DFT results

gas-phase ion-pair formation e⁻ + Mo(NtBu)2(NMe2)2 → Mo(NtBu)2(NMe2)⁺ + NMe2⁻ + e⁻
functional: PBE0-D3(BJ)//ωB97X-D3(BJ)
remark: not checked against measurements
thermochemical threshold energy at 0 K: 9.00 eV

alpha-quartz SiO2 in P3221, interstitial C, charge +1, spin 1/2, about C1 symmetry, nucleus: O with 2 Si at 1.58 to 1.64 Å, 3.03 Å from the atom with the most spin
functional: hybrid DFT (HSE06)
remark: a lower, rearranged state exists
net p spin on the atom (in its PAW sphere): 0.018 electrons

AlMe2Cl adsorbed on fluorinated hexagonal La2O3(0001), with 15.0 F per nm², 0.83 intact molecules per nm²
functional: r2SCAN+rVV10
remark: one of several forms of this termination; the surface is metastable, as it has a lower form
deformation energy of the surface: 0.36 eV
deformation energy of the adsorbate: 0.37 eV
interaction energy of the deformed adsorbate and surface: -2.49 eV
nonlocal dispersion term of the adsorption energy: -0.37 eV

Si(001)-(2×1) with no spectator adsorbates around the reaction site, reaction SiH2* → SiH* + H* (decomposition of an adsorbed fragment; the group's H moves to a surface Si atom that is two bonds from its site) bridging the two atoms of one dimer (Si and Ge), slab model with a 2.36 nm² lateral cell
functional: transition-state theory on HSE06-D3(BJ)//r2SCAN+rVV10
remark: r2SCAN+rVV10 missed its lab check on barriers; the path was followed in a higher electronic state
log10 of the rate constant of crossing the barrier in s⁻¹ (400 °C): 5.0
log10 of the rate constant of crossing the barrier in s⁻¹ (600 °C): 6.8
log10 of the rate constant of crossing the barrier in s⁻¹ (800 °C): 8.0
log10 of the rate constant of crossing the barrier in s⁻¹ (1000 °C): 8.8

SiH₂N(C(CH₃)(NCH(CH₃)₂))(CH(CH₃)₂)* → SiHN(C(CH₃)(NCH(CH₃)₂))(CH(CH₃)₂)* + H* on Si-terminated NiSi₂(111)
functional: harmonic transition-state theory on RPBE//rev-vdW-DF2
log10 of the forward rate constant in s⁻¹ (200 °C): 7.9
log10 of the forward rate constant in s⁻¹ (300 °C): 8.8
log10 of the forward rate constant in s⁻¹ (400 °C): 9.5
log10 of the backward rate constant in s⁻¹ (300 °C, per site at unit coverages): 7.6

HF₂⁻ attack on a SiH₂(OH)-GeH₃ cluster representing SiGe with Si–Ge bond rupture in aqueous medium, 3 added explicit waters, c(etchant) = 1 mol/L, along the associative path
functional: DLPNO-CCSD(T)/CBS//B3LYP-D4 plus ωB97M-V/SMD solvation
remark: this method missed its lab check; ωB97M-V's barriers for Ge and SiGe are far above those from measured etch rates
Gibbs energy barrier at 25 °C (largest rise from the reactants or any minimum reached first): 59.6 kJ/mol
log10 of the Eyring rate per bond in s⁻¹ (25 °C, 1 mol/L of etchant): 2.3

the reaction CH3Cl* → CH3* + Cl* on Mo(111)
functional: RPBE//rev-vdW-DF2
activation barrier from the adsorbed reactant: 0.59 eV
energy of the transition state relative to the gas-phase reactant: 0.48 eV

Cu in place of one Si atom in the top plane of the Co/Si-terminated CoSi(100) surface
functional: RPBE on rescaled rev-vdW-DF2 geometries
remark: the same calculation in rev-vdW-DF2 missed its lab check on pure metals
segregation energy (from the like site 4.4 Å deep, negative if this site is favored): -0.06 eV